Calculations on CaSi(BO3)2 (R-3) with r2SCAN yield a frequency of the strongest IR mode of 1266 cm^-1, an integrated molar absorption coefficient of the strongest IR band of 4516 km/mol, a total integrated IR intensity of 9156 km/mol and a frequency of the highest polar LO mode of 1439 cm^-1. Calculations on oP10-CrB₄ with r2SCAN yield a plasma frequency of 2.2 eV, a root-mean-square Fermi velocity of 0.43 ×10⁶ m/s, a spin-summed Fermi-level DOS of 0.07 per eV per atom, a total e–ph coupling constant of 0.10, a transport EPC parameter of 0.11 and a λ_tr-weighted median phonon energy of 55 meV. Calculations on hole carriers in orthorhombic Na₂AuSb (Cmcm) with HSE06 with spin–orbit coupling yield a maximum power factor per unit relaxation time (PF/τ) for Seebeck magnitudes ≥ 100 μV/K at 600 K of 44 ×10¹⁰ W/(m K² s). With r2SCAN+U, we obtain for tetragonal BiCrWO₆ (P4₂nm) a root-mean-square displacement of Bi along one axis at 298 K of 0.080 angstrom, a root-mean-square displacement of Cr along one axis at 298 K of 0.062 angstrom, a root-mean-square displacement of W along one axis at 298 K of 0.057 angstrom and a root-mean-square displacement of O along one axis at 298 K of 0.088 angstrom. Calculations on beta-InSe with HSE06 with spin–orbit coupling yield a σ_a/τ (undoped, 600 K) of 2.4e-05 ×10¹⁸ per Ω m s and a σ_a/τ (undoped, 900 K) of 0.0020 ×10¹⁸ per Ω m s. With r2SCAN with spin–orbit coupling, we obtain for holes in Ba2YGaTe5 (Cmc21) (remark: The undoped crystal's own electrons and holes change the coefficient by 10 μV/K or more up to 10¹⁸ per cm³ at 600 K and up to 10¹⁹ at 900 K, and the second set's often at heavier doping and lower temperature too. Those values, of which some even have their sign reversed, hang on the gap, and on giving electrons and holes the same relaxation time. r2SCAN usually makes a gap too narrow. HSE06 gives these bands a gap of 0.82 eV) a maximum power factor per unit relaxation time (PF/τ) for Seebeck magnitudes ≥ 100 μV/K at 300 K of 4.1 ×10¹⁰ W/(m K² s). With r2SCAN+U, we obtain for Y2MnCrO6 (P21/c) (at 600 K) a frequency at 50% cumulative lattice thermal conductivity for 100 nm grains of 89 cm^-1 and a frequency at 90% cumulative lattice thermal conductivity for 100 nm grains of 335 cm^-1. Calculations on MnPSe3 (C2/m) (at 300 K) with r2SCAN+rVV10 yield a κ_L along a in a single 100 nm grain of 3.1 W m⁻¹ K⁻¹, a κ_L along b in a single 100 nm grain of 3.0 W m⁻¹ K⁻¹ and a c-axis κ_ph within one 100 nm crystallite of 0.87 W m⁻¹ K⁻¹.